{"compound": "hexagonal tungsten mononitride", "space_group": "P-6m2", "system": "keeping the WC lattice", "method": "PBEsol", "ab-plane ρ × λ [10⁻¹⁶ Ω m²]": 5.879, "ρλ product along [001] [10⁻¹⁶ Ω m²]": 4.836}